{"compound": "the reaction Si2H6* → 2 SiH3* on Si-terminated Mo3Si(110)", "method": "r2SCAN+rVV10//rev-vdW-DF2", "remark": "the same calculation in rev-vdW-DF2 missed its lab check; an adsorbate has partly split; an earlier saddle may be higher", "activation barrier from the adsorbed reactant [eV]": 0.12}
{"compound": "CH3CHNHCH3* dissociation to CH3CNHCH3* + H* at the (0001) surface of ruthenium", "method": "r2SCAN+rVV10//rev-vdW-DF2", "remark": "the same calculation in rev-vdW-DF2 missed its lab check", "activation barrier from the adsorbed reactant [eV]": 0.31}
{"compound": "SiF3N(CH3)2* dissociation into SiF2N(CH3)2* and F* on the Si-terminated C49-TiSi2(021) surface (a < c < b)", "method": "RPBE//rev-vdW-DF2", "remark": "DFT didn't follow the whole path; the reactant is unbound in this method, so this means little", "activation barrier from the adsorbed reactant [eV]": 0.87}
{"compound": "I atom transfer from adsorbed SiFI2 to the Si-terminated (112) surface of tetragonal WSi2, leaving SiFI*", "method": "rev-vdW-DF2", "remark": "this method missed its lab check; the surface itself rearranges", "activation barrier from the adsorbed reactant [eV]": 0.02}